First-principles data

Compound	Theory	Remark	Barrier height ΦBn [eV]	Barrier height ΦBp [eV]
orthorhombic NiSb2(010)/orthorhombic Ca2Ge(011) stack	r²SCAN+rVV10 with HSE06 band edges	this method failed a lab check: a barrier's change between two metals on one substrate	0.699	-0.00444
P21/c MoO2(010) on P4/nmm LaSF(001), fit 2	r²SCAN+rVV10 with HSE06 band edges	this method failed a lab check: a barrier's change between two metals on one substrate	0.138	2.22
hexagonal Zr(10-10)/rhombohedral AlF3(01-12) stack	r²SCAN+rVV10 with HSE06 band edges	this method failed a lab check: a barrier's change between two metals on one substrate	1.85	8.89
orthorhombic Ti9Se2(010)/orthorhombic TiP2S6(110) stack	r²SCAN+rVV10 with HSE06 band edges	this method failed a lab check: a barrier's change between two metals on one substrate	0.671	1.65